Computed values

r²SCAN predicts that Ca3Nd2Ge4 (P21/c) has a rigidity modulus of 40 GPa and a Young modulus of 97 GPa. r²SCAN gives indium gallium zinc oxide (R3m, no. 160) a rigidity modulus of 64 GPa and a Young modulus of 171 GPa. r2SCAN+U gives Mg2VO3 (Immm, no. 71) a rigidity modulus of 126 GPa and a Young modulus of 305 GPa. r²SCAN predicts that BaZnGeSe4 (Ama2, no. 40) has a rigidity modulus of 16 GPa and a Young modulus of 40 GPa. r²SCAN gives MgAl2SnN4 (I-42m, no. 121) a rigidity modulus of 93 GPa and a Young modulus of 235 GPa. r²SCAN gives chalcopyrite lithium indium diselenide a rigidity modulus of 15 GPa and a Young modulus of 39 GPa. r²SCAN predicts that Ca2Pd4As3 (I-4m2, no. 119) has a rigidity modulus of 25 GPa and a Young modulus of 69 GPa. r²SCAN predicts that TiTa2Nb2 (C2/m, no. 12) has a rigidity modulus of 40 GPa and a Young modulus of 111 GPa. r²SCAN gives hexagonal Sc3In a rigidity modulus of 43 GPa and a Young modulus of 107 GPa. r²SCAN predicts that Sr3Sc(BO3)3 (R-3, no. 148) has a rigidity modulus of 48 GPa and a Young modulus of 123 GPa. r²SCAN gives CaPtGe2 (Immm) a rigidity modulus of 46 GPa and a Young modulus of 119 GPa. r2SCAN+rVV10 gives silver tetrachloroaluminate (I-4, no. 82) a rigidity modulus of 3 GPa and a Young modulus of 9 GPa. PBEsol gives γ-MoNi3 a rigidity modulus of 102 GPa and a Young modulus of 270 GPa. PBEsol gives Ca3N (P63/mcm, no. 193) a rigidity modulus of 14 GPa and a Young modulus of 35 GPa. r²SCAN gives Zr3As (P42/n, no. 86) a rigidity modulus of 63 GPa and a Young modulus of 161 GPa. r²SCAN predicts that RbMn2Se4 (P2/m, no. 10) has a rigidity modulus of 10 GPa and a Young modulus of 28 GPa.